First-principles data

Compound; System; Theory; Remark; Result
gaseous Te(NH2)(NEtMe); name: amido(ethylmethylamido)tellurium; binary-encounter-Bethe (BEB) theory on Hartree-Fock orbitals with an ωB97M-V threshold; not checked against measurements; "maximum of the total ionization cross section σ_ion(E) for electron collisions 17.6 Å²; electron energy at the peak of the ionisation cross section 70 eV"
Σ17 (410)[001] symmetric tilt grain boundary in rutile SnO2; -; hybrid DFT (HSE06); "from thin grains and few k-points, so it can be tenths of an eV off; the two grains' band edges are offset, which narrows the gap; a lower structure may exist; may depend on the cell's size"; "computed energy gap Eg 2.03 eV; position of the highest occupied level relative to the bulk valence band edge 0.22 eV; lowest unoccupied level with respect to the bulk conduction band bottom 0.03 eV"